First-principles data

V₃W₂ (space group Fmmm)
functional: PBEsol
volume: 13.9 Å³/atom